r²SCAN+U predicts that Sr2YFe3O8 (space group P4/mmm, tetragonal) has a calculated density of 5.31 g/cm3 and an energy above the convex hull of competing phases of -6 meV/atom. DFT-r2SCAN predicts that double perovskite Sr2CrMoO6 (space group Fm-3m, cubic) has a calculated density of 5.83 g/cm3, an energy of cohesion of 5.75 eV/atom and a Fermi-level density of states of 0.21 per eV per atom. DFT-PBEsol gives Ba2SrWO6 (space group C2/m, monoclinic) a calculated density of 6.87 g/cm3. DFT-r2SCAN predicts that CaCo2NiB2 (space group Cmmm, orthorhombic) (treated as non-magnetic) has a calculated density of 6.18 g/cm3, an energy of cohesion of 5.02 eV/atom and a Fermi-level density of states of 0.59 per eV per atom. r²SCAN+rVV10 gives MnO(OH) (space group P2_1, monoclinic) a calculated density of 3.99 g/cm3, an energy above the convex hull of competing phases of 49 meV/atom and an energy of cohesion of 4.58 eV/atom. In experiments on MnO(OH) (manganite (γ), P21/c), the density is 4.3 g/cm³. DFT-r2SCAN predicts that MgCoSi (space group Cmcm, orthorhombic) has a calculated density of 4.67 g/cm3, an energy above the convex hull of competing phases of 58 meV/atom and a Fermi-level density of states of 0.42 per eV per atom. r²SCAN+rVV10 predicts that Tl2HgO2 (space group P-3m1, trigonal) has a calculated density of 9.57 g/cm3, an energy above the convex hull of competing phases of 36 meV/atom and an energy of cohesion of 2.83 eV/atom. r²SCAN+rVV10 gives KNb3O6 (space group P6_322, hexagonal) a calculated density of 4.53 g/cm3, an energy above the convex hull of competing phases of 117 meV/atom and an energy of cohesion of 6.45 eV/atom. DFT-r2SCAN predicts that K2WO4 (space group C2/m, monoclinic) has a calculated density of 4.24 g/cm3, an energy above the convex hull of competing phases of -105 meV/atom and an energy of cohesion of 5.38 eV/atom. In the lab, K2WO4 (C2/m) shows a density of 4.208 g/cm³ (monoclinic). DFT-r2SCAN gives Ni3Al6Si (space group I4/mmm, tetragonal) a calculated density of 4.31 g/cm3, an energy of cohesion of 4.42 eV/atom and a Fermi-level density of states of 0.15 per eV per atom. DFT-r2SCAN gives Mn2O3 (space group C2/c, monoclinic) a calculated density of 5.14 g/cm3, an energy above the convex hull of competing phases of 29 meV/atom and an energy of cohesion of 5.04 eV/atom. Experimentally, Mn2O3 (Ia-3) has a cohesive energy of 4.701 eV per atom (298.15 K, atomisation enthalpy at 298 K). Experimentally, Mn2O3 (phase not stated) has a density of 4.89 g/cm³ (298 K). r²SCAN+rVV10 gives 2M-WS2 (space group C2/m) a calculated density of 7.49 g/cm3, an energy above the convex hull of competing phases of 176 meV/atom, an energy of cohesion of 5.59 eV/atom and a Fermi-level density of states of 0.32 per eV per atom. In experiments on WS2 (P63/mmc), the cohesive energy is 5.71 eV per atom (heats of formation). In experiments on WS2 (hexagonal, P63/mmc), the density is 7.6 g/cm³ (298 K). DFT-r2SCAN gives GdB2C (space group Cmmm, orthorhombic) a calculated density of 7.12 g/cm3, an energy above the convex hull of competing phases of 53 meV/atom, an energy of cohesion of 6.51 eV/atom and a Fermi-level density of states of 0.26 per eV per atom. DFT-PBE gives Ti2FeNiSb2 (space group R3m, rhombohedral) (treated as non-magnetic) a calculated density of 7.25 g/cm3 and an energy of cohesion of 4.85 eV/atom. r²SCAN+rVV10 predicts that matlockite-type BiOBr has a calculated density of 8.05 g/cm3, an energy above the convex hull of competing phases of -89 meV/atom and an energy of cohesion of 3.56 eV/atom. Experiment gives it a density of 8.08 g/cm³ (tetragonal, 298 K). DFT-r2SCAN gives LuMnNi3Cu (space group R3m, rhombohedral) a calculated density of 9.67 g/cm3, an energy of cohesion of 4.55 eV/atom and a Fermi-level density of states of 0.512 per eV per atom. r²SCAN+U predicts that LiSbO3 (space group C2/m, monoclinic) has a calculated density of 5.06 g/cm3 and an energy above the convex hull of competing phases of 16 meV/atom. DFT-r2SCAN gives Cs4KLiGa2F12 (space group R-3m, rhombohedral) a calculated density of 4.47 g/cm3, an energy above the convex hull of competing phases of -6 meV/atom and an energy of cohesion of 4.16 eV/atom. DFT-PBE predicts that Cs2GeBr6 (space group Fm-3m, cubic) has a calculated density of 3.98 g/cm3, an energy above the convex hull of competing phases of 16 meV/atom and an energy of cohesion of 2.63 eV/atom. DFT-r2SCAN gives CdZnTe2 (space group P-4m2, tetragonal) a calculated density of 5.66 g/cm3, an energy above the convex hull of competing phases of 13 meV/atom and an energy of cohesion of 2.33 eV/atom. DFT-r2SCAN gives ScTa3N3 (space group P6_3mc, hexagonal) (treated as non-magnetic) a calculated density of 12.60 g/cm3, an energy of cohesion of 7.45 eV/atom and a Fermi-level density of states of 0.382 per eV per atom. DFT-r2SCAN predicts that CoNi4Al8 (space group R-3m, rhombohedral) has a calculated density of 4.70 g/cm3, an energy above the convex hull of competing phases of 75 meV/atom, an energy of cohesion of 4.52 eV/atom and a Fermi-level density of states of 0.40 per eV per atom. DFT-r2SCAN predicts that Li2BeH4 (space group R-3, rhombohedral) has a calculated density of 0.47 g/cm3 and an energy of cohesion of 2.63 eV/atom. r²SCAN+rVV10 predicts that RbRe3Br10 (space group C2/m, monoclinic) has a calculated density of 5.89 g/cm3, an energy above the convex hull of competing phases of 18 meV/atom and an energy of cohesion of 3.50 eV/atom.